| crystal | symmetry | case | theory | volume [Å³/atom] |
|---|---|---|---|---|
| Se2S | C2 | +1.2% biaxial strain in the (010) plane | rev-vdW-DF2 | 25 |